Q: What does VASP (PBEsol with hybrid band edges) give for Ge, doped with 10^20.45 cm⁻³ Ga, grown at 600 °C (remark: in holes, at the solubility limit)?
A: The log₁₀(doping limit/cm⁻³) is 20.39.

Task: estimate the VASP (PBEsol with hybrid band edges) result for Al-doped 4H-SiC (10^20.2 cm⁻³) grown at 1800 °C with an anion share of 0.8 (remark: in holes, at the solubility limit).
Answer: log₁₀(doping limit/cm⁻³) 17.24